DFT results

| Crystal | System | Functional | Result |
|---|---|---|---|
| beta-Ga₂O₃ | tungsten dopant on a gallium site (W_Ga), charge +1, spin 1, on the Ga site with 6 O at a mean 2.00 Å, about C1 symmetry, nucleus: Ga with 6 O at 1.92 to 2.08 Å, 3.1 Å from the atom with the most spin | PBEsol on HSE06 geometries | ⁶⁹Ga quadrupole coupling constant 10.9 MHz; integrated spin magnetization in the atom's Voronoi volume 0.021 electrons |
| wurtzite GaN | boron-fluorine pair (B_Ga–Fᵢ), charge 0, spin 1/2, about Cs symmetry, nucleus: Ga with 4 N at 1.90 to 1.94 Å, 1.9 Å from the atom with the most spin, mean of 2 alike | DFT-HSE06 | ⁶⁹Ga quadrupole coupling constant -21.7 MHz; EFG asymmetry parameter η 0.66; integrated spin magnetization in the atom's Voronoi volume -0.005 electrons; spin-up minus spin-down s occupation in the atom's PAW sphere -0.004 electrons; integrated p spin density inside the atomic PAW sphere -0.009 electrons; d-orbital spin population in the atom's PAW sphere 0.005 electrons |